Simulation summary

With rev-vdW-DF2//r2SCAN+rVV10, we obtain for the reaction [C6H6N]* + MoO2Cl2 → Cl* + [C6H6N]MoO2Cl at a full inhibitor layer of aniline (bound by aniline → C6H6N* + ½ H2; 3.0 per nm²) on clean rhodium (111) surface (0.99 nm² supercell) (remark: not checked against measurements; its electronic state is in doubt; r2SCAN+rVV10's magnetism here may be an artefact) an energy of the adsorbed products relative to the separated reactants of -0.08 eV.

With transition-state theory on optB88-vdW//r2SCAN+rVV10, we obtain for H2 adsorbed on a full inhibitor layer of butanoic acid (bound by nPrCOOH + OH* → C4H7O2* + H2O; 0.7 per nm²) on SiOCH, modeled as methylated amorphous SiO<sub>2</sub> with 2.8 Si-CH<sub>3</sub> and 1.4 OH per nm² (1.45 nm² supercell) (remark: r2SCAN+rVV10 missed its lab check on layers' densities and losses; one patch of a glass that a learned potential made; the slab may have a lower form) an Arrhenius activation energy E<sub>a</sub>,des for desorption of the intact molecule, T = 250 °C of 0.07 eV, a lg(k<sub>des</sub>/s⁻¹), molecular desorption, T = 150 °C of 11.3, a lg(k<sub>des</sub>/s⁻¹), molecular desorption, T = 250 °C of 11.5, a lg(k<sub>des</sub>/s⁻¹), molecular desorption, T = 350 °C of 11.6 and a lg(k<sub>des</sub>/s⁻¹), molecular desorption, T = 450 °C of 11.7.

With transition-state theory on rev-vdW-DF2//r2SCAN+rVV10, we obtain for the reaction O-H* + Ru(EtCp)(dmpd) → O-Ru(dmpd)* + EtCpH (Ru(EtCp)(dmpd) = (2,4-dimethylpentadienyl)(ethylcyclopentadienyl)ruthenium) on amorphous TiO2 with 4.1 OH per nm² (1.46 nm² cell, gas at 10 Pa) (remark: this method missed its lab check on sticking probabilities; one patch of a glass that a learned potential made) a log10 of the net turnover frequency in s⁻¹ at 150 °C, neglecting competing reactions of -9.4, a log10 of the net turnover frequency in s⁻¹ at 250 °C, neglecting competing reactions of -6.8, a log10 of the net turnover frequency in s⁻¹ at 350 °C, neglecting competing reactions of -5.3 and a log10 of the net turnover frequency in s⁻¹ at 450 °C, neglecting competing reactions of -4.5.

With r2SCAN+rVV10, we obtain for (cyclopentadienyl)tris(dimethylamido)hafnium adsorbed on amorphous InGaZnO4 with 6.9 OH per nm² (1.16 nm² cell) (remark: one patch of a glass that a learned potential made; the slab has a lower form) a difference in cell dipole moment, after minus before adsorption (positive if its positive end points outward) of 0.34 e Å, a zero-point energy correction to the adsorption energy of 0.12 eV and an entropy of adsorption in the harmonic approximation at 250 °C and 1 bar of -287 J/(mol K).

Calculations on HfCl4 adsorbed on a full inhibitor layer of 3-hexyne (bound by hexyne + H* → C6H11*; 2.8 per nm²) on Cu<sub>2</sub>O(100) surface bearing 5.6 bridging OH groups per nm², representing the native oxide of copper (1.43 nm² supercell) with r2SCAN+rVV10 (remark: not checked against measurements; includes a rearrangement of the surface; it binds more strongly between the inhibitors) yield an adsorption energy for molecular (undissociated) adsorption, negative if favourable of -1.50 eV.

Calculations on the reaction MoO2Cl2 → MoO2Cl* + Cl* at a full inhibitor layer of acetylacetone (enol) (bound by Hacac + OH* → C5H7O2* + H2O; 2.8 per nm²) on (0001) surface of wurtzite CoO bearing 5.7 bridging OH groups per square nanometre, representing cobalt native oxide (1.40 nm² periodic slab, gas held at 10 Pa) with transition-state theory on rev-vdW-DF2//r2SCAN+rVV10 (remark: not checked against measurements; a lower path may exist; from a constrained structure, not a true saddle; its electronic state is in doubt; the product can fall back, so it assumes a further step that takes 1 s; the top may be a constrained point on the way into the layer; this method nearly closes the oxide's gap; with estimated vibrations) yield a log10 of the net turnover frequency in s⁻¹ at 250 °C, neglecting competing reactions of -4.0, a log10 of the net turnover frequency in s⁻¹ at 400 °C, neglecting competing reactions of -2.4 and a log10 of the net turnover frequency in s⁻¹ at 550 °C, neglecting competing reactions of -2.1.

Calculations on the reaction [C4H10O3Si]H* + Hf(NMe2)4 → [C4H10O3Si]Hf(NMe2)3* + HNMe2 (Hf(NMe2)4 = tetrakis(dimethylamido)hafnium) at a full inhibitor layer of butyltrihydroxysilane (bound by Si(nBu)(OH)3 → SiC4H11O3* + ½ H2; 5.1 per nm²), less one molecule per cell, on clean ruthenium (0001) surface (1.57 nm² periodic slab, gas held at 10 Pa) with transition-state theory on r2SCAN+rVV10 (remark: not checked against measurements; the reference layer relaxed to a lower form; with estimated vibrations) yield an activation energy for reaction out of the adsorbed state from the Arrhenius equation at 250 °C of 0.88 eV, a log10 of the pre-exponential factor for the reaction from the adsorbed state in s⁻¹ at 250 °C of 8.6, a log10 of the rate constant from the adsorbed state in s⁻¹ at 250 °C of 0.1 and a base-10 logarithm of the reactive sticking coefficient, 250 °C of -14.0.

Calculations on the reaction Ru(tmm)(CO)3 → Ru(CO)3* + tmm* (Ru(tmm)(CO)3 = tricarbonyl(trimethylenemethane)ruthenium) at a full inhibitor layer of butanoic acid (bound by nPrCOOH → C4H7O2* + ½ H2; 6.1 per nm²), less one molecule per cell, on bare Cu(111) (1.48 nm² cell) with rev-vdW-DF2//r2SCAN+rVV10 (remark: not checked against measurements; an unconfirmed saddle; the inhibitors move aside, over an unknown barrier) yield an E<sub>TS</sub> − E(separated reactants) of 2.19 eV, an activation barrier from the adsorbed state of 2.51 eV and a ΔE<sub>TS</sub>, inhibited minus uninhibited surface, each at its best site of 2.19 eV.

Calculations on MoCl5 adsorbed on a full inhibitor layer of butylphosphonic acid (bound by BuPO3H2 + OH* → PC4H10O3* + H2O; 3.4 per nm²) on amorphous MoO<sub>3</sub> with an OH density of 4.1 nm⁻², as a model of native Mo oxide (1.46 nm² supercell) with r2SCAN+rVV10 (remark: one patch of a glass that a learned potential made) yield a minimum interatomic distance between Mo of the adsorbed molecule and O of the inhibitor layer of 2.15 Å, a vertical distance of the precursor's Mo above the undisturbed layer's highest heavy atom of -1.1 Å and a net Bader charge on the adsorbed molecule of -0.14 e.

With transition-state theory on optB88-vdW//r2SCAN+rVV10, we obtain for the reaction RuCpEt(CO)2 → C9H9O2Ru* + H* (by C-H scission, on the surface's metal atoms; RuCpEt(CO)2 = dicarbonyl(cyclopentadienyl)(ethyl)ruthenium) on bare cubic TaN(100), distorted (1.54 nm² periodic slab, gas held at 10 Pa) (remark: r2SCAN+rVV10 missed its lab check on sticking probabilities; a structure isn't fully relaxed; its electronic state is in doubt; the ideal slab's distortion is peculiar to this cell; with estimated vibrations) a log10 of the rate constant from the adsorbed state in s⁻¹ at 250 °C of 0.6.

With r2SCAN+rVV10, we obtain for the reaction MoCp2H2 → MoH(C5H5)2* + H* (MoCp2H2 = bis(cyclopentadienyl)dihydridomolybdenum) at a full inhibitor layer of aniline (bound by aniline → C6H6N* + ½ H2; 2.7 per nm²), less one molecule per cell, on bare W(110) (1.48 nm² cell) (remark: not checked against measurements; other bonds change too) an energy of the adsorbed products relative to the separated reactants of -2.02 eV.

With transition-state theory on optB88-vdW//r2SCAN+rVV10, we obtain for bis(cyclopentadienyl)nickel adsorbed on a full inhibitor layer of butanethiol (bound by BuSH → C4H9S* + ½ H2; 5.6 per nm²), less one molecule per cell, on clean TiN(100) surface (1.78 nm² periodic slab, gas held at 10 Pa) (remark: not checked against measurements; the reference layer relaxed to a lower form; with estimated vibrations) a log10 of the equilibrium fractional coverage of the molecular (non-dissociated) precursor state at 250 °C, ignoring its reactions of -7.3.

With r2SCAN+rVV10, we obtain for the reaction Si(OH)(OtBu)3 → Si(OtBu)3* + OH* (Si(OH)(OtBu)3 = tris(tert-butoxy)(hydroxy)silane) at a full inhibitor layer of aniline (bound by aniline → C6H6N* + ½ H2; 2.6 per nm²), less one molecule per cell, on clean molybdenum (110) surface (1.54 nm² supercell) (remark: not checked against measurements; from a constrained structure, not a true saddle) an E<sub>TS</sub> − E(separated reactants) of 0.31 eV, an activation barrier from the adsorbed state of 1.77 eV and a ΔE<sub>TS</sub>, inhibited minus uninhibited surface, each at its best site of 2.21 eV.

Calculations on the reaction HfCl4 → HfCl3* + Cl* at a full inhibitor layer of aniline (bound by aniline → C6H6N* + H*; 3.6 per nm²) on CoSi<sub>2</sub>(111) (bare, Si-Co-Si termination) (1.10 nm² supercell) with r2SCAN+rVV10 yield a r‡(Hf–Cl) for the reacting atoms of 2.89 Å, a r‡(Hf–Si) for the reacting atoms of 2.80 Å and a r‡(Cl–Si) for the reacting atoms of 2.57 Å.

With transition-state theory on optB88-vdW//r2SCAN+rVV10, we obtain for H2O adsorbed on a full inhibitor layer of CF3COOH (bound by CF3COOH + OH* → C2O2F3* + H2O; 4.2 per nm²) on amorphous HfO2 with 6.7 OH per nm² (1.19 nm² cell, gas at 10 Pa) (remark: r2SCAN+rVV10 missed its lab check on layers' densities and losses; one patch of a glass that a learned potential made) a log10 of the equilibrium fractional coverage of the molecular (non-dissociated) precursor state at 250 °C, ignoring its reactions of -1.4.

Calculations on the reaction Ru(chd)(CO)3 → Ru(chd)(CO)2* + CO* (Ru(chd)(CO)3 = tricarbonyl(1,3-cyclohexadiene)ruthenium) on clean cobalt (0001) surface (0.84 nm² periodic slab, gas held at 10 Pa) with transition-state theory on r2SCAN+rVV10 (remark: this method missed its lab check on sticking probabilities; a lower path may exist; a structure isn't fully relaxed) yield a log10 of the pre-exponential factor for the reaction from the adsorbed state in s⁻¹ at 250 °C of 13.2 and a log10 of the rate constant from the adsorbed state in s⁻¹ at 250 °C of 10.2.

Calculations on bis(cyclopentadienyl)nickel adsorbed on dimerized Si(100)-(2×1) surface saturated with one H atom per dimer atom (1.18 nm² periodic slab, gas held at 10 Pa) with transition-state theory on HSE06-D3(BJ)//r2SCAN+rVV10 (remark: not checked against measurements) yield a log10 of the equilibrium fractional coverage of the molecular (non-dissociated) precursor state at 250 °C, ignoring its reactions of -7.1.

With transition-state theory on rev-vdW-DF2//r2SCAN+rVV10, we obtain for the reaction O-[C8H11O2Si]* + MoCl5 → O-MoCl4* + [C8H11O2Si]Cl at a full inhibitor layer of trimethoxy(phenyl)silane (bound by SiPh(OMe)3 + H* → SiC8H11O2* + CH4O; 1.8 per nm²) on amorphous Al2O3 with 7.2 OH per nm² (1.11 nm² cell, gas at 10 Pa) (remark: not checked against measurements; a product has no bond to the surface, and might desorb; an unconfirmed saddle; one patch of a glass that a learned potential made; other bonds change too; the separated products may be too high; the slab has a lower form; with estimated vibrations) a log10 of the net turnover frequency in s⁻¹ at 250 °C, neglecting competing reactions of -3.2, a log10 of the net turnover frequency in s⁻¹ at 400 °C, neglecting competing reactions of -2.7 and a log10 of the net turnover frequency in s⁻¹ at 550 °C, neglecting competing reactions of -2.4.

With transition-state theory on rev-vdW-DF2//r2SCAN+rVV10, we obtain for MoO2Cl2 adsorbed on Si<sub>0.5</sub>Ge<sub>0.5</sub>(100) with Si-OH and Ge-H on every dimer, zigzagging between the two sides of the row (1.22 nm² supercell) (remark: not checked against measurements; a lower, reacted state exists; one random arrangement of the alloy) an Arrhenius activation energy E<sub>a</sub>,des for desorption of the intact molecule, T = 250 °C of 0.65 eV, a lg(k<sub>des</sub>/s⁻¹), molecular desorption, T = 150 °C of 9.9, a lg(k<sub>des</sub>/s⁻¹), molecular desorption, T = 250 °C of 11.4, a lg(k<sub>des</sub>/s⁻¹), molecular desorption, T = 350 °C of 12.4 and a lg(k<sub>des</sub>/s⁻¹), molecular desorption, T = 450 °C of 13.1.

With r2SCAN+rVV10, we obtain for H2 adsorbed on a full inhibitor layer of pyridine (bound by pyridine → C5H4N* + ½ H2; 4.2 per nm²) on bare Pt(111) (1.67 nm² cell) (remark: this method missed its lab check on layers' densities and losses) an adsorption energy for molecular (undissociated) adsorption, negative if favourable of -0.05 eV.